Calculated properties

Ru4Cu3Ag2 [Imm2]
functional: mBEEF
average DOS within approximately ±0.2 eV of the Fermi level: 0.880 states/eV per atom

HgSnGePAs [Pm]
functional: r2SCAN+rVV10
average DOS within approximately ±0.2 eV of the Fermi level: 0.046 states/eV per atom

Ca2TaO3 [Immm], at 4 GPa
functional: AM05
average DOS within approximately ±0.2 eV of the Fermi level: 0.372 states/eV per atom

ZrTa4 [Fmmm, no. 69]
functional: rMS-RPBEl
average DOS within approximately ±0.2 eV of the Fermi level: 1.455 states/eV per atom